DFT results

## Mo<sub>2</sub>Ru<sub>2</sub>CN (space group Pm)
TM results
density of states within about 0.4 eV of the Fermi energy: 0.610 states/eV per atom

## Ag10Au2AlSn3 (space group Pmm2), far pair
HISS results
remark: doubtful
density of states within about 0.4 eV of the Fermi energy: 0.220 states/eV per atom

## IrPd<sub>7</sub> (space group Fm-3m), neutral vacancy on the iridium sublattice, 32-atom simulation cell
DFT-PBEsol results
density of states within about 0.4 eV of the Fermi energy: 1.671 states/eV per atom

## Nb<sub>2</sub>MoGa<sub>2</sub> (space group P4/mbm), neutral hydrogen interstitial, 30-atom simulation cell
hybrid DFT (HSE06) results
density of states within about 0.4 eV of the Fermi energy: 0.333 states/eV per atom

## La<sub>2</sub>AuGe (space group P4/mmm), neutral antisite lanthanum on the gold sublattice, 32-atom simulation cell
DFT-PBEsol results
density of states within about 0.4 eV of the Fermi energy: 0.923 states/eV per atom

## SrRh<sub>4</sub>Ga<sub>6</sub> (space group P-6m2), neutral native rhodium interstitial, 33-atom simulation cell
DFT (r2SCAN) results
density of states within about 0.4 eV of the Fermi energy: 0.409 states/eV per atom

## Sc<sub>2</sub>Hf<sub>2</sub>Ir<sub>3</sub> (space group R-3m), substitutional silver on the iridium site (11-fold site), substituted fraction x = 1/21
TM results
density of states within about 0.4 eV of the Fermi energy: 0.405 states/eV per atom

## HfAg<sub>5</sub> (space group P4/mmm)
DFT (r2SCAN) results
density of states within about 0.4 eV of the Fermi energy: 0.481 states/eV per atom

## Co2Ni2GeSi3 (space group Pm), Pt substituting for Co (10-fold site), 1 in 8
DFT-PBEsol results
density of states within about 0.4 eV of the Fermi energy: 0.340 states/eV per atom

## Sc<sub>5</sub>Sb<sub>4</sub>Bi (space group Immm), substitutional tin on the antimony site (site 2 of 2), dopant: Sn, 12.5%
DFT (LDA) results
density of states within about 0.4 eV of the Fermi energy: 0.282 states/eV per atom

## NiAgAl<sub>2</sub> (space group P4/mmm), neutral antisite nickel on the aluminum sublattice, 32-atom simulation cell
DFT (r2SCAN) results
density of states within about 0.4 eV of the Fermi energy: 0.323 states/eV per atom

## MgAu<sub>5</sub>Al (space group P4/mmm), neutral vacancy on the gold sublattice (11-fold site), 28-atom simulation cell
DFT (r2SCAN) results
density of states within about 0.4 eV of the Fermi energy: 0.286 states/eV per atom

## Sc<sub>6</sub>CoAg<sub>2</sub> (space group Amm2), neutral vacancy on the scandium sublattice (site 4 of 4), 27-atom simulation cell
HISS results
density of states within about 0.4 eV of the Fermi energy: 0.833 states/eV per atom

## MoAs (space group P3m1), substitutional phosphorus on the arsenic site, substituted fraction x = 1/18
hybrid DFT (HSE06) results
density of states within about 0.4 eV of the Fermi energy: 0.360 states/eV per atom

## Y<sub>6</sub>Sb<sub>5</sub>Se (space group C2/m)
r2SCAN+SOC results
density of states within about 0.4 eV of the Fermi energy: 0.216 states/eV per atom

## Ti<sub>7</sub>VSi<sub>8</sub> (space group Pmmm), substitutional tantalum on the titanium site (site 5 of 5), substituted fraction x = 1/14
DFT-PBEsol results
density of states within about 0.4 eV of the Fermi energy: 0.639 states/eV per atom

## ordered Ta<sub>0.375</sub>Nb<sub>0.625</sub>N (space group P-6m2), substitutional carbon on the nitrogen site (site 1 of 4), dopant: C, 4.17%
DFT (r2SCAN) results
density of states within about 0.4 eV of the Fermi energy: 0.210 states/eV per atom

## Mg2RhIn3 (space group Pmma)
r2SCAN+D3(BJ)-ATM results
density of states within about 0.4 eV of the Fermi energy: 0.312 states/eV per atom

## AuCu<sub>2</sub>NiSn<sub>2</sub> (space group C2/m)
vdW-DF2 results
density of states within about 0.4 eV of the Fermi energy: 0.355 states/eV per atom

## Hf2IrAl3 (space group P63/mmc)
DFT (r2SCAN) results
density of states within about 0.4 eV of the Fermi energy: 0.744 states/eV per atom

## Sc<sub>2</sub>Au<sub>2</sub>Zn<sub>3</sub> (space group C2/m), neutral antisite scandium on the zinc sublattice (6-fold site), 28-atom simulation cell
hybrid DFT (HSE06) results
density of states within about 0.4 eV of the Fermi energy: 0.383 states/eV per atom

## TaNbSi<sub>3</sub>C<sub>5</sub> (space group P3m1)
r2SCAN+SOC results
density of states within about 0.4 eV of the Fermi energy: 0.305 states/eV per atom

## BaV<sub>3</sub>O<sub>8</sub> (space group R-3), substitutional chlorine on the oxygen site (3-fold site), substituted fraction x = 1/24
DFT-PBEsol results
density of states within about 0.4 eV of the Fermi energy: 0.313 states/eV per atom
electron spin polarization in an energy window around E<sub>F</sub>: 91.20 %
total magnetic moment per cell: 4 Bohr magnetons
largest atomic spin magnetic moment: 0.984 Bohr magnetons

## LiSr3IrO6 (space group R-3c), Ba substituting for Sr, 1 in 12
hybrid DFT (HSE06) results
remark: doubtful: the cells may differ in a second way, such as a distortion that only some of them made, so their differences needn't come from the stated change
density of states within about 0.4 eV of the Fermi energy: 0.004 states/eV per atom